Calculated properties

Q: What does HSE06 give for CoNiAl2 (space group P4/mmm)?
A: The E_f is -0.57 eV per atom.